At the optB88-vdW level, V9TiRe2 [Cmmm] (remark: doubtful: it includes the strain energy of another functional's geometry) shows an energy of mixing from V3Re and V3Ti in the P4/mmm structure of -6.068 meV/atom.